Relaxed structures from a DFT study of interstitial Cu at the Sb core of the 90° Shockley partial in GaSb (F-43m)

They can include metastable forms and reference structures, such as a clean host or a free molecule. Learned potentials proposed many of the starting structures, and made any amorphous part.

The defect in the dipole's cell (CuGa288Sb288, charge +1), relaxed in r2SCAN:
577
Lattice="21.2393 -21.3152 0.0118 23.7565 21.3152 -0.032 0 0 17.3492" pbc="T T T"
Sb 22.129 -18.207 0.016
Ga 24.605 -17.307 0.012
Sb 24.494 -14.652 0.009
Sb 16.989 -14.626 0.019
Ga 19.503 -13.74 0.016
Ga 26.961 -13.719 0.002
Sb 11.879 -11.08 0.026
Sb 19.452 -11.081 0.011
Sb 26.924 -11.078 -0.001
Ga 21.963 -10.203 0.007
Sb 29.428 -7.565 -0.006
Sb 21.989 -7.544 0.007
Ga 24.497 -6.656 0.002
Ga 31.919 -6.704 0.016
Ga 9.304 -6.617 0.018
Ga 16.988 -6.644 0.001
Sb 31.965 -4.051 0.011
Sb 39.246 -4.14 0.031
Sb 9.215 -3.954 0.018
Sb 24.612 -3.995 0.001
Ga 4.154 -3.102 0.017
Ga 19.658 -3.108 0
Ga 27.121 -3.098 -0.007
Sb 20.01 -0.461 0.001
Ga 1.238 0.45 0.036
Sb 22.849 3.103 -0.003
Sb 15.516 3.231 -0.002
Ga 25.369 4.013 -0.003
Ga 40.91 4.036 -0.017
Ga 17.993 4.052 0
Sb 33.084 6.617 0.025
Sb 18.065 6.684 0.004
Sb 25.494 6.669 -0.002
Ga 35.61 7.544 0.019
Ga 20.549 7.56 -0.003
Ga 28.014 7.553 0.004
Sb 20.576 10.206 0.001
Sb 28.06 10.215 -0.001
Ga 15.609 11.036 0.025
Ga 23.061 11.105 -0.007
Ga 30.576 11.103 0.014
Sb 23.028 13.76 -0.009
Sb 30.556 13.771 -0.004
Ga 18.065 14.532 -0.004
Ga 25.518 14.656 -0.012
Sb 25.415 17.313 -0.019
Ga 20.426 18.182 -0.021
Sb 3.778 -0.447 0.098
Ga 8.602 0.428 0.077
Sb 38.381 3.125 0.108
Ga 33.024 3.927 0.09
Sb 15.584 13.674 0.068
Ga 34.462 -3.254 0.188
Ga 14.949 0.671 0.34
Sb 34.984 -0.667 0.664
Ga 12.661 0.659 1.338
Sb 37.615 -0.639 1.883
Sb 13.231 -3.859 2.003
Sb 11.878 3.15 2.022
Sb 30.629 -11.1 2.143
Ga 13.176 -6.546 2.095
Ga 15.861 -3.046 2.142
Sb 31.094 -0.501 2.12
Ga 26.274 0.461 2.095
Ga 42.513 0.474 2.136
Ga 7.035 4.054 2.121
Ga 14.287 4.143 2.132
Ga 9.42 7.588 2.095
Ga 24.13 18.194 2.148
Sb 18.4 -18.189 2.19
Ga 20.893 -17.289 2.186
Sb 20.761 -14.638 2.18
Sb 28.193 -14.623 2.153
Ga 15.661 -13.791 2.188
Ga 23.255 -13.753 2.175
Sb 15.653 -11.104 2.173
Sb 23.206 -11.099 2.171
Ga 33.128 -10.29 2.158
Ga 10.618 -10.153 2.2
Ga 18.181 -10.206 2.182
Ga 25.696 -10.204 2.171
Sb 33.115 -7.662 2.163
Sb 25.717 -7.553 2.169
Sb 10.636 -7.458 2.182
Sb 18.215 -7.534 2.187
Ga 20.744 -6.658 2.178
Ga 28.21 -6.676 2.161
Sb 5.459 -3.967 2.195
Sb 20.867 -3.996 2.183
Sb 28.302 -4.019 2.162
Ga 37.996 -3.257 2.173
Ga 30.795 -3.16 2.186
Ga 23.393 -3.095 2.167
Ga 7.967 -3.02 2.231
Sb 16.413 -0.432 2.243
Sb 23.726 -0.445 2.151
Ga 18.904 0.445 2.202
Ga 5.088 0.458 2.25
Sb 4.599 3.1 2.171
Sb 19.145 3.1 2.172
Sb 26.624 3.107 2.155
Ga 36.856 3.869 2.242
Ga 21.64 3.999 2.169
Ga 29.188 3.974 2.169
Sb 29.288 6.647 2.164
Sb 36.881 6.577 2.166
Sb 21.761 6.654 2.167
Sb 14.352 6.752 2.168
Ga 31.829 7.515 2.213
Ga 16.846 7.554 2.174
Ga 24.256 7.562 2.167
Sb 16.855 10.187 2.189
Sb 24.303 10.22 2.166
Sb 31.865 10.208 2.181
Ga 19.333 11.071 2.175
Ga 26.806 11.118 2.166
Sb 19.301 13.716 2.181
Sb 26.789 13.78 2.161
Ga 21.768 14.633 2.159
Ga 29.296 14.685 2.168
Sb 21.662 17.288 2.152
Sb 23.774 20.852 2.153
Ga 35.587 -6.814 2.273
Sb 34.242 3.007 2.3
Sb 35.557 -4.178 2.374
Sb 7.678 -0.358 2.415
Ga 33.539 0.432 2.601
Sb 12.67 -0.381 3.87
Ga 12.083 -2.975 4.227
Sb 41.23 -0.463 4.24
Ga 29.867 0.447 4.244
Ga 38.659 0.455 4.183
Ga 10.675 4.105 4.22
Sb 10.657 6.733 4.249
Sb 24.486 -14.656 4.344
Sb 16.974 -14.646 4.348
Ga 19.489 -13.757 4.345
Ga 26.965 -13.768 4.336
Sb 19.451 -11.098 4.343
Sb 26.91 -11.123 4.335
Ga 29.391 -10.255 4.319
Ga 14.395 -10.156 4.332
Ga 21.961 -10.215 4.34
Sb 21.992 -7.557 4.339
Sb 29.382 -7.623 4.329
Sb 14.413 -7.463 4.303
Ga 31.881 -6.853 4.333
Ga 24.494 -6.658 4.335
Sb 31.88 -4.236 4.329
Sb 24.609 -4.002 4.331
Ga 19.623 -3.086 4.349
Ga 27.112 -3.108 4.327
Sb 3.758 -0.457 4.349
Sb 27.381 -0.454 4.303
Ga 1.25 0.46 4.324
Sb 15.435 3.097 4.276
Sb 22.862 3.103 4.334
Sb 38.315 3.097 4.341
Sb 8.208 3.226 4.323
Ga 17.92 3.98 4.334
Ga 25.384 4.008 4.327
Ga 40.841 4.013 4.31
Sb 18.034 6.634 4.341
Sb 25.511 6.671 4.328
Ga 20.522 7.524 4.335
Ga 35.62 7.516 4.345
Ga 13.129 7.597 4.334
Ga 28.032 7.566 4.329
Sb 13.119 10.22 4.339
Sb 20.563 10.175 4.337
Sb 28.086 10.238 4.328
Ga 23.045 11.091 4.334
Ga 30.607 11.15 4.339
Sb 23.014 13.748 4.329
Sb 30.622 13.837 4.329
Ga 18.052 14.596 4.345
Ga 25.503 14.642 4.326
Sb 25.391 17.297 4.319
Ga 20.412 18.201 4.312
Sb 22.133 -18.203 4.354
Ga 24.61 -17.303 4.352
Sb 11.881 -11.101 4.358
Ga 16.961 -6.607 4.354
Ga 9.389 -6.495 4.36
Sb 39.218 -4.067 4.36
Sb 17.049 -3.936 4.363
Sb 9.416 -3.787 4.36
Ga 4.119 -3.115 4.351
Sb 19.99 -0.441 4.423
Ga 15.155 0.426 4.392
Ga 22.538 0.452 4.36
Sb 30.418 3.065 4.362
Sb 33.085 6.599 4.409
Ga 15.619 11.029 4.363
Sb 15.603 13.659 4.404
Ga 34.288 -3.291 4.544
Ga 33.032 3.905 4.482
Ga 8.792 0.66 4.688
Sb 33.8 -0.698 5.058
Ga 11.074 0.649 5.692
Sb 31.151 -0.67 6.261
Sb 37.66 -0.504 6.411
Ga 42.497 0.458 6.416
Sb 11.819 3.138 6.369
Ga 9.431 7.571 6.439
Sb 18.357 -18.204 6.515
Ga 20.858 -17.306 6.518
Sb 20.743 -14.651 6.518
Sb 28.192 -14.615 6.52
Ga 23.241 -13.768 6.515
Ga 15.704 -13.737 6.514
Sb 15.677 -11.069 6.496
Sb 23.193 -11.112 6.512
Sb 30.633 -11.107 6.485
Ga 33.118 -10.256 6.52
Ga 10.622 -10.166 6.528
Ga 18.2 -10.195 6.509
Ga 25.683 -10.221 6.501
Sb 25.699 -7.572 6.506
Sb 33.109 -7.629 6.529
Sb 10.636 -7.47 6.525
Sb 18.233 -7.534 6.503
Ga 20.758 -6.658 6.506
Ga 28.192 -6.712 6.5
Ga 13.172 -6.553 6.494
Sb 28.252 -4.069 6.502
Sb 5.433 -4.001 6.508
Sb 20.881 -4.001 6.502
Sb 13.22 -3.862 6.482
Ga 30.74 -3.271 6.476
Ga 37.962 -3.169 6.508
Ga 23.407 -3.101 6.502
Ga 7.927 -3.047 6.506
Sb 23.752 -0.454 6.516
Ga 26.257 0.478 6.494
Sb 4.599 3.114 6.51
Sb 19.121 3.088 6.507
Sb 26.608 3.121 6.505
Ga 14.304 4.001 6.461
Ga 21.631 3.983 6.499
Ga 29.153 4.01 6.499
Ga 37.032 3.995 6.548
Ga 7.046 4.066 6.52
Sb 21.756 6.643 6.502
Sb 14.329 6.65 6.482
Sb 29.275 6.672 6.507
Sb 36.95 6.662 6.507
Ga 16.814 7.521 6.508
Ga 24.255 7.546 6.497
Ga 31.809 7.551 6.543
Sb 16.842 10.164 6.53
Sb 24.3 10.206 6.498
Sb 31.858 10.23 6.516
Ga 19.323 11.055 6.5
Ga 26.803 11.098 6.497
Sb 19.3 13.702 6.496
Sb 26.777 13.759 6.492
Ga 21.763 14.641 6.494
Ga 29.281 14.656 6.491
Sb 21.659 17.3 6.485
Ga 24.131 18.207 6.485
Sb 23.803 20.869 6.46
Ga 35.595 -6.808 6.578
Sb 35.568 -4.177 6.647
Ga 15.814 -3.007 6.555
Sb 7.337 -0.433 6.611
Ga 18.675 0.448 6.582
Ga 4.858 0.453 6.555
Sb 34.513 3.065 6.637
Sb 16.073 -0.348 6.739
Ga 35.235 0.494 6.931
Sb 11.073 -0.413 8.201
Ga 38.905 0.438 8.527
Ga 30.132 0.451 8.543
Sb 14.447 -7.515 8.64
Sb 39.213 -4.106 8.648
Ga 11.714 -3.004 8.552
Sb 27.549 -0.457 8.595
Sb 41.386 -0.469 8.619
Sb 30.461 3.094 8.636
Ga 10.689 4.085 8.557
Sb 10.649 6.711 8.606
Ga 13.133 7.551 8.647
Sb 22.122 -18.207 8.686
Ga 24.599 -17.309 8.685
Sb 24.492 -14.653 8.682
Sb 16.977 -14.635 8.685
Ga 19.489 -13.747 8.688
Ga 26.959 -13.72 8.676
Sb 11.883 -11.096 8.7
Sb 19.448 -11.086 8.684
Sb 26.922 -11.079 8.673
Ga 14.407 -10.192 8.669
Ga 21.959 -10.205 8.681
Ga 29.414 -10.212 8.653
Sb 29.427 -7.567 8.669
Sb 21.987 -7.546 8.682
Ga 24.495 -6.657 8.677
Ga 31.917 -6.707 8.689
Ga 9.304 -6.616 8.691
Ga 16.987 -6.646 8.675
Sb 31.961 -4.056 8.688
Sb 9.215 -3.954 8.692
Sb 17.107 -3.986 8.669
Sb 24.612 -3.996 8.677
Ga 4.152 -3.101 8.69
Ga 19.658 -3.109 8.675
Ga 27.122 -3.099 8.669
Sb 20.011 -0.462 8.676
Ga 1.234 0.45 8.705
Ga 22.523 0.455 8.659
Sb 8.271 3.106 8.658
Sb 22.848 3.101 8.672
Sb 38.347 3.062 8.699
Sb 15.515 3.231 8.673
Ga 33.056 3.917 8.735
Ga 25.369 4.012 8.671
Ga 40.844 4.023 8.669
Ga 17.992 4.052 8.675
Sb 33.092 6.609 8.698
Sb 18.065 6.685 8.677
Sb 25.495 6.668 8.672
Ga 35.624 7.523 8.673
Ga 20.548 7.56 8.669
Ga 28.014 7.552 8.676
Sb 13.125 10.179 8.656
Sb 20.575 10.206 8.671
Sb 28.06 10.214 8.673
Ga 15.608 11.04 8.698
Ga 23.06 11.107 8.665
Ga 30.576 11.104 8.686
Sb 15.584 13.678 8.739
Sb 23.026 13.762 8.661
Sb 30.556 13.771 8.669
Ga 18.054 14.567 8.655
Ga 25.517 14.657 8.661
Sb 25.413 17.314 8.652
Ga 20.406 18.181 8.654
Sb 3.775 -0.446 8.771
Ga 8.602 0.429 8.751
Ga 34.459 -3.268 8.857
Ga 14.949 0.672 9.015
Sb 34.97 -0.685 9.35
Ga 12.66 0.659 10.013
Sb 37.611 -0.663 10.55
Sb 13.231 -3.859 10.677
Sb 11.878 3.15 10.696
Sb 20.759 -14.64 10.85
Sb 28.192 -14.624 10.827
Ga 23.253 -13.754 10.847
Sb 15.653 -11.106 10.847
Sb 23.206 -11.1 10.845
Sb 30.628 -11.101 10.818
Ga 33.127 -10.292 10.833
Ga 25.695 -10.204 10.845
Sb 33.113 -7.665 10.838
Sb 25.717 -7.553 10.844
Ga 28.211 -6.675 10.835
Ga 13.176 -6.546 10.768
Sb 28.303 -4.019 10.838
Ga 37.994 -3.275 10.826
Ga 23.394 -3.095 10.842
Ga 15.861 -3.045 10.816
Sb 31.096 -0.5 10.797
Sb 23.729 -0.446 10.826
Ga 26.278 0.46 10.769
Ga 42.52 0.473 10.802
Sb 4.598 3.1 10.842
Sb 19.145 3.101 10.846
Sb 26.627 3.107 10.826
Ga 36.884 3.844 10.845
Ga 21.639 3.999 10.843
Ga 29.192 3.973 10.831
Ga 7.035 4.053 10.794
Ga 14.287 4.143 10.807
Sb 29.288 6.647 10.836
Sb 36.887 6.56 10.836
Sb 21.76 6.654 10.84
Sb 14.352 6.752 10.842
Ga 9.419 7.587 10.77
Ga 16.846 7.555 10.848
Ga 24.256 7.562 10.84
Sb 24.303 10.221 10.838
Ga 19.332 11.074 10.841
Ga 26.806 11.118 10.838
Sb 19.298 13.72 10.832
Sb 26.788 13.78 10.833
Ga 21.769 14.631 10.832
Ga 29.296 14.685 10.841
Sb 21.662 17.284 10.816
Ga 24.129 18.193 10.819
Sb 23.779 20.851 10.829
Sb 18.392 -18.192 10.851
Ga 20.886 -17.291 10.857
Ga 15.66 -13.794 10.853
Ga 10.619 -10.153 10.865
Ga 18.18 -10.208 10.855
Sb 10.636 -7.458 10.854
Sb 18.215 -7.535 10.862
Ga 35.586 -6.824 10.947
Ga 20.744 -6.659 10.852
Sb 5.459 -3.966 10.868
Sb 20.867 -3.996 10.858
Ga 30.796 -3.159 10.861
Ga 7.966 -3.02 10.904
Sb 16.413 -0.431 10.917
Ga 18.904 0.445 10.876
Ga 5.088 0.457 10.922
Ga 31.829 7.516 10.874
Sb 16.855 10.187 10.86
Sb 31.865 10.209 10.852
Sb 35.557 -4.19 11.045
Sb 34.255 3.004 10.963
Sb 7.678 -0.358 11.088
Ga 33.541 0.435 11.276
Sb 12.67 -0.381 12.544
Ga 38.673 0.4 12.83
Ga 12.082 -2.975 12.9
Sb 41.253 -0.471 12.917
Ga 29.871 0.447 12.921
Ga 10.674 4.103 12.894
Sb 10.657 6.732 12.923
Sb 22.137 -18.203 13.022
Ga 24.614 -17.303 13.024
Sb 16.98 -14.653 13.012
Sb 24.487 -14.655 13.017
Ga 19.495 -13.76 13.017
Ga 26.966 -13.766 13.01
Sb 11.881 -11.092 13.027
Sb 19.452 -11.1 13.016
Sb 26.912 -11.121 13.009
Ga 29.393 -10.252 12.993
Ga 14.398 -10.152 13.002
Ga 21.962 -10.216 13.014
Sb 21.992 -7.557 13.013
Sb 29.386 -7.618 13.003
Sb 14.414 -7.461 12.977
Ga 31.885 -6.845 13.006
Ga 24.495 -6.658 13.01
Ga 16.962 -6.606 13.027
Ga 9.389 -6.495 13.032
Sb 31.891 -4.225 13.006
Sb 39.246 -4.097 12.997
Sb 24.61 -4.002 13.006
Sb 17.049 -3.934 13.037
Sb 9.415 -3.786 13.033
Ga 4.12 -3.116 13.024
Ga 19.623 -3.085 13.022
Ga 27.113 -3.108 13.002
Sb 3.763 -0.458 13.023
Sb 27.383 -0.453 12.979
Ga 1.257 0.46 12.995
Ga 22.538 0.453 13.033
Sb 15.435 3.097 12.95
Sb 22.863 3.104 13.007
Sb 30.411 3.067 13.031
Sb 38.337 3.076 12.993
Sb 8.207 3.226 12.997
Ga 17.92 3.98 13.009
Ga 25.386 4.009 12.997
Ga 40.871 4.005 12.993
Sb 18.034 6.634 13.015
Sb 25.51 6.672 13.001
Ga 20.522 7.526 13.007
Ga 35.611 7.528 12.987
Ga 13.129 7.594 13.009
Ga 28.031 7.567 13
Sb 13.119 10.217 13.013
Sb 20.561 10.178 13.006
Sb 28.085 10.239 13.001
Ga 15.62 11.022 13.038
Ga 23.045 11.089 13.007
Ga 30.606 11.15 13.01
Sb 23.015 13.745 13.001
Sb 30.621 13.837 13.002
Ga 18.062 14.566 13.011
Ga 25.504 14.64 12.999
Sb 25.392 17.296 12.99
Ga 20.435 18.194 12.986
Sb 19.99 -0.44 13.097
Ga 15.155 0.426 13.066
Ga 33.016 3.919 13.12
Sb 33.079 6.609 13.079
Sb 15.604 13.651 13.077
Ga 34.301 -3.274 13.208
Ga 8.792 0.659 13.363
Sb 33.819 -0.676 13.74
Ga 11.074 0.648 14.367
Sb 31.162 -0.658 14.941
Sb 37.645 -0.686 15.025
Sb 11.819 3.137 15.044
Ga 42.518 0.45 15.088
Ga 14.304 3.999 15.136
Ga 9.43 7.568 15.113
Sb 23.819 20.866 15.135
Sb 18.385 -18.213 15.185
Ga 20.882 -17.303 15.193
Sb 20.749 -14.649 15.192
Sb 28.19 -14.616 15.195
Ga 23.247 -13.765 15.189
Ga 15.752 -13.721 15.185
Sb 15.684 -11.056 15.169
Sb 23.196 -11.11 15.187
Sb 30.63 -11.11 15.159
Ga 33.116 -10.265 15.194
Ga 10.619 -10.161 15.199
Ga 18.209 -10.188 15.183
Ga 25.686 -10.219 15.176
Sb 25.701 -7.569 15.18
Sb 33.101 -7.639 15.204
Sb 10.635 -7.467 15.198
Sb 18.236 -7.529 15.177
Ga 20.761 -6.655 15.18
Ga 28.194 -6.708 15.174
Ga 13.172 -6.551 15.168
Sb 28.257 -4.064 15.177
Sb 5.432 -4.002 15.183
Sb 20.881 -3.999 15.176
Sb 13.219 -3.861 15.156
Ga 37.999 -3.4 15.201
Ga 30.745 -3.261 15.151
Ga 23.407 -3.1 15.176
Ga 7.927 -3.048 15.181
Ga 15.813 -3.006 15.229
Sb 23.751 -0.452 15.19
Ga 4.859 0.452 15.23
Ga 26.255 0.479 15.167
Sb 4.599 3.113 15.184
Sb 19.122 3.089 15.181
Sb 26.606 3.123 15.178
Ga 21.631 3.985 15.172
Ga 29.15 4.013 15.171
Ga 7.046 4.065 15.194
Sb 14.329 6.649 15.157
Sb 21.755 6.645 15.176
Sb 29.271 6.675 15.18
Sb 36.963 6.76 15.176
Ga 16.815 7.518 15.184
Ga 24.255 7.546 15.171
Ga 31.804 7.557 15.216
Sb 16.843 10.161 15.206
Sb 24.3 10.206 15.173
Sb 31.855 10.234 15.19
Ga 19.326 11.047 15.176
Ga 26.803 11.098 15.171
Sb 19.306 13.694 15.173
Sb 26.777 13.759 15.166
Ga 21.769 14.632 15.17
Ga 29.281 14.655 15.165
Sb 21.669 17.292 15.16
Ga 24.14 18.203 15.16
Ga 35.589 -6.833 15.253
Sb 35.54 -4.199 15.324
Sb 7.338 -0.434 15.286
Ga 18.675 0.449 15.256
Cu 37.739 1.848 15.294
Sb 34.468 3.108 15.314
Ga 36.942 4.145 15.266
Sb 16.073 -0.348 15.413
Ga 35.264 0.537 15.605
Sb 11.073 -0.413 16.876
Ga 11.714 -3.004 17.227
Ga 38.909 0.415 17.182
Ga 30.125 0.45 17.22
Ga 10.688 4.083 17.232
Ga 14.409 -10.188 17.346
Ga 29.415 -10.211 17.328
Sb 14.448 -7.512 17.315
Sb 17.107 -3.984 17.344
Sb 27.544 -0.456 17.27
Sb 41.395 -0.465 17.285
Ga 22.522 0.456 17.333
Sb 8.27 3.106 17.333
Sb 30.442 3.094 17.317
Sb 10.649 6.71 17.281
Ga 13.133 7.549 17.322
Sb 13.125 10.177 17.331
